Simulation summary

Task: estimate the PBEsol on rescaled r2SCAN geometries result for a free-standing 0.72 nm thick (100) film of NiAl (Pm-3m) (5 atomic layers, Al-terminated on both sides, ordered O adlayer of 6.1 atoms/nm² on the top surface, T = 300 K, transport along [010]) (remark: not checked against measurements).
Answer: ballistic conductance per width (Fermi level shifted by -0.2 eV) 7.64 G₀/nm, ballistic conductance per width (Fermi level shifted by -0.1 eV) 7.37 G₀/nm, ballistic conductance per width (Fermi level shifted by +0.1 eV) 8.76 G₀/nm and ballistic conductance per width (Fermi level shifted by +0.2 eV) 8.61 G₀/nm